Computed values

MACE-MPA-0 (machine-learned potential) gives a substitutional H impurity at the N site (site 1 of 7) in monoclinic Zr$_3$Ti$_3$NbN$_7$ (Cm, no. 8) (1 out of 21) a ΔE$_{sub}$ of 2.0 eV.